Computed values

## Ga3AlP2SbAs (space group P1), at 1 GPa
r2SCAN meta-GGA results
directionally averaged hole effective mass (harmonic mean): 0.200 mₑ

## Sc4PtNi2Sn (space group R-3m), on the lattice of Sc4PtNi2Ga
MACE-MPA-0 (machine-learned potential) results
K_0: 122 GPa

## AgCu3Al6 (space group P3m1), on the lattice of CoCu3Al6
r2SCAN meta-GGA results
density of states N(E) averaged over approximately E_F ± 0.2 eV: 0.206 states/eV per atom

## AlNb8 (space group I4/mmm)
PET-OMAD-S (machine-learned potential) results
G_VRH: 21.93 GPa
E_VRH: 62.66 GPa
C11: 164.6 GPa
C12: 149.4 GPa
C13: 122.3 GPa
C33: 198.9 GPa

## As3Ga7NP3 (space group R3m)
GFN1-xTB (tight binding) results
average volume per atom: 21.7 A^3/atom

## Mn2RuGa (space group P4/mmm), on the lattice of Mn2FeGa
r²SCAN+SOC results
net magnetic moment μ: 1.73 μB per atom
observed: Mn2RuGa (C1b, F-43m): saturation moment per atom 0.1 μB (cubic film)

## ScNbO4 (space group Cmmm), +1.6% uniaxial strain along [100], other dimensions held
DFT-LDA results
directionally averaged hole effective mass (harmonic mean): 2.014 mₑ
strain-induced change in total energy: 4.542 meV atom⁻¹
uniaxial normal stress (compression negative): 7.702 GPa

## LaO3Y (space group R-3), (11-20)-plane biaxial strain: -0.75%
r2SCAN meta-GGA results
remark: doubtful
directionally averaged hole effective mass (harmonic mean): 1.473 mₑ

## FeTl5Y (space group I4/mmm)
r2SCAN meta-GGA results
K_0: 54 GPa

## IrNi2Si4 (space group R-3m)
MACE-MPA-0 (machine-learned potential) results
remark: without LO-TO splitting
highest optical phonon frequency at Γ: 354 cm-1

## As5S3SbSe6 (space group Cm), uniaxial [100] strain of +3%, laterally clamped
r²SCAN+D3(BJ) results
electron band mass: 0.19 mₑ

## AlNb2V3 (space group P4/mmm)
DFT (PBEsol) results
computed electronic band gap: 0.00 eV

## AgGa3PdRhY3 (space group P-6), +1.5% [11-20] uniaxial strain
r²SCAN+D3(BJ) results
average volume per atom: 19.5 A^3/atom

## MoNbO5 (space group Pmma)
DFT (PBEsol) results
ΔH_f: -2.26 eV/atom

## Ti2InAl (space group P4/mmm), +1.6% biaxial strain in the (100) plane, other dimensions held
vdW-DF3-opt2 results
density of states N(E) averaged over approximately E_F ± 0.2 eV: 0.846 states/eV per atom
average Fermi velocity: 3.073 10⁵ m/s

## O8SnTi3 (space group P2), +1.5% [100] uniaxial strain
r2SCAN meta-GGA results
directionally averaged hole effective mass (harmonic mean): 2.334 mₑ
strain-induced change in total energy: 1.407 meV atom⁻¹
uniaxial normal stress (compression negative): 2.978 GPa

## CBr4 (space group I-42m)
LDA+SOC results
remark: doubtful
directionally averaged hole effective mass (harmonic mean): 4.732 mₑ

## ZrTi2GeO8 (space group Cm)
MACE-MPA-0+D3(BJ) (machine-learned potential) results
ΔH_f: -2.91 eV/atom

## C18Br6 (space group Fdd2), at 3 GPa
DD-RSH-CAM results
computed minimum vertical band gap: 2.090 eV

## Al5Sr2Zn3 (space group P-4m2)
LAK results
remark: doubtful: it includes the strain energy of another functional's geometry
ΔH_f: -0.26 eV/atom

## Cd5Se2Te5Zn2 (space group R3m), +0.8% [0001] uniaxial strain
DFT (PBEsol) results
strain-induced change in total energy: 0.310 meV atom⁻¹
uniaxial normal stress (compression negative): 0.484 GPa

## As4CdGe2Mg (space group C2), ordered variant in C2
r2SCAN meta-GGA results
electron band mass: 0.06 mₑ

## Au3InNi (space group I4mm)
r2SCAN meta-GGA results
average volume per atom: 16.9 A^3/atom

## Br2Cl2H2LiRb (space group C2), C2-ordered, unlike-pair fraction 44%
PET-MAD-S 1.6 (machine-learned potential) results
remark: doubtful: it relaxed to a cell whose proportions differ from the given one's by over 8%
relative energy taking the C2 atomic ordering with 67% unlike-species pairs as zero: 3.092 meV atom⁻¹